DFT results

Substitutional Nb on the Hf site complexed with substitutional Sn on the Hf site (Nb_{Hf}–Sn_{Hf}) in monoclinic HfO2 (P21/c, monoclinic) (charge -2, spin 1/2, about C1 symmetry, nucleus: Nb with 7 O at 1.95 to 2.28 Å, part of the defect and with the most spin) was studied in PBEsol on HSE06 geometries (remark: transition-metal guests' couplings missed their lab check; much of the isotropic part may be the PAW potential's error; the PAW potential put a test molecule's isotropic part far off; the orbital term is left out, and may be large), where its A_iso(⁹³Nb) equals -149 MHz. Within r2SCAN on HSE06 geometries, substitutional Cl on the O site complexed with substitutional Nb on the Zr site (Cl_{O}–Nb_{Zr}) in monoclinic ZrO2 (P21/c, monoclinic) (charge 0, spin 1, on the O site with 3 Zr at a mean 2.09 Å, about C1 symmetry, nucleus: Nb with 6 O at 2.11 to 2.24 Å and 1 Cl at 2.36 Å, part of the defect and with the most spin) (remark: transition-metal guests' couplings missed their lab check; much of the isotropic part may be the PAW potential's error; the PAW potential put a test molecule's isotropic part far off; the orbital term is left out, and may be large; in a test radical the isotropic part was over 25% off the all-electron value) is found to have an A_iso(⁹³Nb) of -234 MHz.